Computed values

Within r²SCAN+rVV10, Ag₂CdSnTe₃S (No. 8) (for T = 300 K) is found to have a frequency below which heat is carried (50%) of 18 cm-1 and a frequency below which heat is carried (90%) of 70 cm-1.

Within DFT (r2SCAN), LaSbO₄ (No. 14) (for T = 300 K) is found to have a frequency below which heat is carried (50%) of 50 cm-1 and a frequency below which heat is carried (90%) of 221 cm-1.

Ba₂CaC₆O₆N₆ (No. 148) (for T = 600 K) was studied in DFT (r2SCAN), where its frequency below which heat is carried (50%) equals 48 cm-1 and its frequency below which heat is carried (90%) equals 148 cm-1.

Rb2MnU3O11 (R-3c) (at 600 K) was studied in r²SCAN+U, where its frequency below which heat is carried (50%) equals 52 cm-1 and its frequency below which heat is carried (90%) equals 543 cm-1.